Simulation summary

Calculations on CuAg3 (Pm-3m) with hybrid DFT (HSE06) yield a calculated band gap of 0.0 eV. With hybrid DFT (HSE06), we obtain for ZnCuAgGeS4 (I-4) a calculated band gap of 1.6 eV. Calculations on AlGa2In3P6 (P3m1) with HSE12s yield a calculated band gap of 1.4 eV. With GW (G₀W₀@PBE), we obtain for BiAsO4 (I4_1/a) a calculated band gap of 4.2 eV. Calculations on InGa3P3Bi (R3m) with HSE12s yield a calculated band gap of 0.0 eV. Experiment gives unstrained VB (Cmcm) a band gap of 0 eV (metallic, no gap). With MN12-L, we obtain for CrB-type VB ([010] axis strained by -2.4%, remaining dimensions unchanged) a calculated band gap of 0.0 eV. With hybrid DFT (HSE06), we obtain for Zn2Cd2SeTe3 (P3m1) a calculated band gap of 1.1 eV. With DFT (r2SCAN), we obtain for BiSb3 (R-3m) a calculated band gap of 0.0 eV.